DFT results

According to RPBE, Ar on Ru's site near Ru on Al's site in cubic RuAl in No. 221 (remark: not checked against measurements; may not be converged with the cell's size; it's magnetic in only some functionals) has a formation energy relative to the Ar_Al substitution of -0.50 eV.